First-principles data

fluorinated monoclinic HfO2(-111), with 18.3 F per nm², F atom (bonded to B, and to Hf of the surface) of intact adsorbed BF3, coverage 0.76 per nm² by HSE06 ΔSCF on r2SCAN+rVV10 geometries (remark: not checked against measurements; the surface is metastable, as it has a lower form; a bond of the surface opens) => F 1s binding energy shift relative to F bonded to B in gas-phase BF3 -1.41 eV
amorphous SiO2 surface with Si-CH3 species at an areal density of 4.1 nm⁻², F atom (bonded to Si of the surface) of reacted hexafluorobutadiene (split into C5H3F5 (with CH3 from the slab, with no bond to the surface) and F (on Si)), areal coverage of 0.69 per square nanometer by r2SCAN ΔSCF on r2SCAN+rVV10 geometries (remark: not checked against measurements; one small patch, and a learned potential made the glass; other products may be lower) => F 1s core-level shift vs. gas-phase C4F6 (F bonded to C, F–C bond length 1.35 Å) -1.36 eV, initial-state part of the F 1s shift (relative to F bonded to C in gaseous C4F6, F-C 1.35 Å) -1.01 eV, final-state (screening) part of the F 1s shift (relative to F bonded to C in gaseous C4F6, F-C 1.35 Å) -0.35 eV
hydroxylated rutile SnO2(110), 4.7 OH_t and 4.7 OH_b per nm², F atom (in C2F3O2; bonded to C; one of 3 alike) of the adsorbed product of the step OH* + CF3COOH → O2CCF3* + H2O, areal coverage of 0.78 per square nanometer by r2SCAN ΔSCF on r2SCAN+rVV10 geometries (remark: not checked against measurements; the product may have lower forms) => F 1s binding energy shift relative to F bonded to C in gas-phase CF3COOH -1.52 eV, initial-state component of the F 1s binding energy shift with respect to F bound to C in gaseous CF3COOH -0.60 eV, final-state contribution to the F 1s core-level shift relative to F bonded to C in gas-phase CF3COOH -0.92 eV
clean m-ZrO2(-111), F atom (bonded to Xe, and to Zr of the surface) of intact adsorbed XeF2, areal coverage of 0.75 per square nanometer by r2SCAN ΔSCF on r2SCAN+rVV10 geometries (remark: not checked against measurements; at best metastable, as a reacted form is lower; less sure, as electrons probably drifted into a level that the hole pulls down) => F 1s binding energy shift relative to F bonded to Xe in gas-phase XeF2 -0.96 eV, final-state contribution to the F 1s core-level shift relative to F bonded to Xe in gas-phase XeF2 -1.89 eV
bare (0001)-oriented β-Si3N4 surface, F atom (bonded to Si of the surface; F-surface Si 1.59 Å; one of 3 alike) of reacted SF6 (split into F2S (on N) and 4 × F (on Si)), areal coverage of 0.67 per square nanometer by HSE06 ΔSCF on r2SCAN+rVV10 geometries (remark: not checked against measurements; the surface is metastable, as it has a lower form; other products may be lower) => F 1s binding energy shift relative to F bonded to S in gas-phase SF6 -3.51 eV
amorphous Al2O3 with 7.2 OH per nm², F atom (in F2S; bonded to S; one of 2 alike) of reacted SF4 (split into F2OS (with O from the slab, with no bond to the surface), HF (with H from the slab, with no bond to the surface) and F (on Al)), coverage 0.90 per nm² by r2SCAN ΔSCF on r2SCAN+rVV10 geometries (remark: not checked against measurements; one small patch, and a learned potential made the glass; the surface is metastable, as it has a lower form; other products may be lower) => ΔBE F 1s vs. gaseous SF4 reference averaged over 4 F atoms bonded to S -1.82 eV, initial-state contribution to the F 1s core-level shift relative to F bonded to S in gaseous SF4, a mean over 4 such atoms -0.60 eV, CLS_FS of F 1s with respect to F bonded to S in gaseous SF4, a mean over 4 such atoms -1.22 eV
hydroxylated hexagonal La2O3(0001) (10.0 OH/nm²), F atom (bonded to La of the surface; accepting 3 H bonds from O) of reacted HF (split into F (on La) and H (on O)), areal coverage of 0.83 per square nanometer by HSE06 ΔSCF on r2SCAN+rVV10 geometries (remark: not checked against measurements; one of several forms of this termination; the surface is metastable, as it has a lower form; other products may be lower; a little less sure, as it converged slowly) => F 1s binding energy shift relative to F bonded to H in gas-phase HF -7.20 eV
bare Ru(0001), F atom (bonded to Ta; F-Ta 1.87 Å) of intact adsorbed TaF5, coverage 0.99 per nm² by r2SCAN ΔSCF on r2SCAN+rVV10 geometries (remark: not checked against measurements) => ΔEB(F 1s) + Φ(adsorbate-free surface), relative to the average over 5 F bonded to Ta in gaseous TaF5 -3.72 eV, initial-state part of the F 1s shift (relative to F bonded to Ta in gaseous TaF5, a mean over 5 such atoms, after adding the adsorbate-free surface's work function) -1.00 eV, final-state (screening) part of the F 1s shift (relative to F bonded to Ta in gaseous TaF5, a mean over 5 such atoms, after adding the adsorbate-free surface's work function) -2.72 eV
bare C54-TiSi2(001), F atom (bonded to C, and to Ti of the surface; F-C 1.57 Å, F-surface Ti 2.10 Å; one of 2 alike) of intact adsorbed hexafluorobutadiene, coverage 0.64 per nm² by PBEsol ΔSCF on r2SCAN+rVV10 geometries (remark: not checked against measurements; the thin slab distorts; the surface is metastable, as it has a lower form; at best metastable, as a reacted form is lower) => ΔEB(F 1s) + Φ(adsorbate-free surface), relative to the average over 2 F bonded to C in gaseous C4F6 -4.80 eV